First-principles data

crystal  system  method  remark  average bond length around V [angstrom]  V displacement from the substitutional site [angstrom]  average first-shell distance around the replaced atom in the undoped lattice [angstrom]
2H-WSe2 (P63/mmc) substitutionally doped with vanadium to 3.2×10²⁰ cm⁻³ (2% of the tungsten sites)  bulk layered crystal, periodic array of neutral dopants, at the undoped r2SCAN+rVV10 lattice, site symmetry -6m2  r²SCAN+rVV10  not checked against measurements  2.483  0.00  2.533
2H-WS2 (P63/mmc) substitutionally doped with vanadium to 7.7×10²⁰ cm⁻³ (4.17% of the tungsten sites)  bulk layered crystal, periodic array of neutral dopants, at the undoped r2SCAN+rVV10 lattice, site symmetry -6m2  r²SCAN+rVV10  not checked against measurements  2.357  0.00  2.409